When BaMo2F8 (Immm, no. 71) is calculated with HISS (remark: not the ground state), the computed widest DOS gap near the Fermi level EF is 4.771 eV, the computed E_LUMO − E_HOMO is 4.771 eV and the maximum spin magnetic moment on a single atom is 1.964 μB.

We ran r2SCAN+SOC on the (0 0 1) surface plane of ZrAg4 (Immm, no. 71) (thickness t = 7.3 Å) and found that its work function Φ is 3.37 eV.

We ran PBEsol on ZrCuAl (P-6m2, no. 187) and found that its compression modulus is 115 GPa.

We ran LDA on the (11-20) surface of Ni2AgAl3 (P3m1) (4.2 Å film) (remark: doubtful) and found that its N(E) within ~0.2 eV of EF is 0.868 states/eV per atom.

When the (1 0 0) surface plane of In4AlP4As (I-4m2, no. 119) (thickness t = 6.2 Å) is calculated with HSE03, the E_vac − E_VBM is 5.37 eV.

When the (11-20) surface of HfTaB4 (P6/mmm) (6.2 Å film) is calculated with PBEsol, the work function Φ is 4.79 eV.

When Te incorporated on the Al sublattice in ScAlO3 perovskite (sublattice concentration 1/8) is calculated with DD-RSH-CAM, the computed E_LUMO − E_HOMO is 2.738 eV, the total magnetic moment per cell is 1 μB and the maximum spin magnetic moment on a single atom is 0.195 μB.

We ran GAM on K2TeSe3 (P21/c) (remark: doubtful: it includes the strain energy of another functional's geometry) and found that its ΔEf is -0.66 eV per atom.